crystal; space group; theory; DOS at EF [per eV per atom]
SrRh2InGe; P4/nmm; DFT (r2SCAN); 0.40
tetragonal GaTi5Te2; I4/mcm; DFT (r2SCAN); 0.85